r2SCAN predicts that a Ga atom (bonded to 5 O; 3.79 Å from the defect) at an O vacancy holding one H (charge -1; as H on metal; the missing O was bonded to 1 In and 2 Ga; nearest metals Ga at 1.6 Å, Ga at 2.0 Å, In at 2.2 Å, Ga at 3.3 Å and Ga at 3.3 Å) in amorphous oxide of In and Ga in the atomic ratio 1:5 (remark: such values missed their lab check; a learned potential made the glass; metals trap two of the electrons, and in HSE06 such forms are almost never as stable as charge +1) has a quadrupole interaction constant C_Q of the ⁷¹Ga nucleus of 16.6 MHz and an EFG asymmetry parameter η of 0.70.

ωB97X-D3(BJ) predicts that the transition state of the gas-phase protolysis AlHCl2 + H2 → AlH2Cl + HCl (singlet path) has a r(H–Cl) for the bond being formed of 1.41 Å and a BO_Mayer(H–Cl) of the forming bond of 0.64.

r2SCAN predicts that RuSi (ruthenium monosilicide) [No. 221] (under a constant hydrostatic tension of 2 GPa, in shear on (110) along [001], other stresses relaxed, stress and strain counted from the hydrostatic state) has a min. phonon freq. (7% shear strain, small-supercell q-points, excl. Γ acoustic modes, imaginary if < 0) of 3.30 THz and a min. phonon freq. (10.5% shear strain, small-supercell q-points, excl. Γ acoustic modes, imaginary if < 0) of 1.58 THz.

r2SCAN gives Ag at the coherent twin boundary of a Σ3 (111)[1-10] symmetric tilt bicrystal of fcc Rh (substituting for Rh, 3.2 solute atoms per nm²) a nearest-neighbor Ag-Rh distance (shortest) of 2.70 Å, a Q_Bader of solute Ag of 0.06 e and a dilation normal to the GB plane relative to the clean GB of 0.06 Å.

DD-PBE0 gives one H substituting for O in amorphous In-Si-Zn oxide (In:Si:Zn = 3:1:2) (remark: a learned potential made the glass; not checked against measurements) a σ over sites of the lowest single-hop barrier for metal-bonded H to hydroxyl, charge +1 of 0.31 eV and a standard deviation among sites of the lowest barrier to a single H jump between cations, q = +1 of 0.60 eV.

r²SCAN-D4//ωB97X-D3(BJ) predicts that the gas-phase ion-pair formation e⁻ + Sc(allyl)3 → Sc(allyl)2⁺ + allyl⁻ + e⁻ (remark: not checked against measurements) has a reaction threshold energy from thermochemistry at 0 K of 7.76 eV.

PBEsol on HSE06 geometries predicts that In on Sn's site in rutile SnO2 [P42/mnm] (charge +1, spin 1, about C2v symmetry, nucleus: Sn with 6 O at 2.01 to 2.18 Å, 2.18 Å from the atom with the most spin, mean of 2 alike) (remark: not a gapped ground state in this method; the isotropic part lacks core polarization) has a Fermi contact term of the ¹¹⁹Sn hyperfine interaction of 76.1 MHz and an A_dip(¹¹⁹Sn) (A∥ = A_iso + 2A_dip) of 2.00 MHz.

binary-encounter-Bethe (BEB) theory on G0W0 levels//ωB97X-D3(BJ) predicts that gaseous AsCl2(NEtMe) (name: dichloro(ethylmethylamino)arsine) (remark: not checked against measurements) has a total EI cross section (10 eV) of 0.0793 Å², a total EI cross section (12 eV) of 0.763 Å², a total EI cross section (15 eV) of 3.23 Å², a total EI cross section (20 eV) of 8.28 Å², a total EI cross section (30 eV) of 15.4 Å² and a total EI cross section (50 eV) of 20.9 Å².